Formula, Symmetry, Theory, Energy of formation [eV per atom], observed
beta-Y2Si2O7, C2/m, DFT (r2SCAN), -3.50, -
MgGeN₂, "I-42d, no. 122", hybrid DFT (HSE06), -0.60, -
zinc iron titanium oxide (Zn₃FeTi₄O₁₂), "R3, no. 146", DFT (r2SCAN), -2.60, -
Po₂Te₃, "P3₁21, no. 152", DFT-PBEsol, -0.01, -
rubidium niobium oxide (RbNbO₃), "P4mm, no. 99", r2SCAN+rVV10, -2.77, -
RuSiP3, P-31c, DFT (r2SCAN), -0.38, -
actinium oxide (Ac₂O₃), "C2/m, no. 12", DFT-PBEsol, -3.34, -
AgAuAs₂Te₂, "P2₁, no. 4", r2SCAN+rVV10, 0.05, -
cesium platinum tin telluride (Cs₂Pt₃SnTe₆), "R-3m, no. 166", r2SCAN+rVV10, -0.63, -
ZnBe3Se4, P63mc, r2SCAN+rVV10, -0.89, -
cobalt nickel antimonide (CoNi₂Sb₃), "R-3c, no. 167", DFT (LDA), -0.30, -
cubic Cs₂CuSbCl₆, -, r2SCAN+U+rVV10, -1.52, -
ruthenium osmium aluminum germanide (RuOs₂Al₂Ge₃), "P-4n2, no. 118", DFT (r2SCAN), -0.31, -
strontium osmium rhodium boride (SrOs₃RhB₄), "P-1, no. 2", DFT (r2SCAN), -0.36, -
barium silver phosphide (Ba₈AgP₅), "P222₁, no. 17", DFT (r2SCAN), -1.14, -
Al₃O₃(PO₄), "R3m, no. 160", DFT (r2SCAN), -3.05, -
orthorhombic SnSe, "Pnma, no. 62", hybrid DFT (HSE06), -0.44, formation enthalpy -0.477 eV/atom (298 K)
Li-Mn-Ag compound LiMnAg, "P4/nmm, no. 129", DFT (r2SCAN), -0.04, -
Ga, "Fm-3m, no. 225", DFT (r2SCAN), 0.14, -
PbAl2O4, Ama2, DFT (r2SCAN), -2.71, -
Ge₂O₃F₂, "C2/c, no. 15", DFT (r2SCAN), -2.01, -
Lu2Sc3O7, C2/m, DFT (r2SCAN), -3.72, -
Ba3BiO, Pm-3m, r2SCAN+rVV10, -1.75, -
Sc-Rh-In compound ScRh₂In, "P4/mmm, no. 123", DFT (r2SCAN), -0.91, -